First-principles data

reaction Ir(CH2CHCHCH)(Cp)* → Ir(Cp)* + CH2CHCHCH* on Ir(100); RPBE//rev-vdW-DF2; activation barrier from the adsorbed reactant 0.33 eV
the reaction Rh(acac)(cod)* → Rh(acac)* + cod* on Rh(111) precovered with 7.6 O per nm², 1.57 nm² cell, acac: acetylacetonate, cod: 1,5-cyclooctadiene; optB88-vdW//rev-vdW-DF2 (remark: the same calculation in rev-vdW-DF2 missed its lab check on clean surfaces' barriers; the layer rearranges into a higher form than its reference, and a lower one may exist; the layer has a lower arrangement that the search missed; the search may have missed a lower arrangement of the layer; only an estimate, as no saddle converged); activation barrier from the adsorbed reactant 1.28 eV